First-principles data

Within DD-PBE0 on HSE06 geometries, the (V_N + Y_Al) complex in wurtzite aluminum nitride [No. 186] (spin-1/2 center with charge 0, near-Cs symmetry) is found to have a sum of Al atomic spin populations of 0.51 electrons, a sum of N atomic spin populations of 0.24 electrons and a sum of Y atomic spin populations of 0.24 electrons.